Computed values

## Ir_2 on fully CH₃-terminated Si(111) (one CH₃ on each top Si atom), most favorable adsorption geometry found, cluster unreacted with the surface
HSE06+D3(BJ)//r²SCAN+rVV10 results
remark: the same calculation in r2SCAN+rVV10 missed its lab check; rests on an intact structure that is metastable against reacting with the surface
binding energy per atom relative to free atoms (positive = bound): 2.19 eV